r2SCAN+rVV10 gives a Cl atom (bonded to 3 Mo of the surface; one of 2 alike) of reacted BCl3 (split into BCl (on Mo) and 2 × Cl (on Mo)) on bare Mo(110) slab (coverage 0.89 per nm²) (remark: other products may be lower) a min. Cl-Mo bond length (to surface) of 2.50 angstrom, a d_max(Cl–Mo_surf) of 2.56 angstrom and a vertical distance above the highest heavy atom of the adsorbate-free surface of 1.9 angstrom.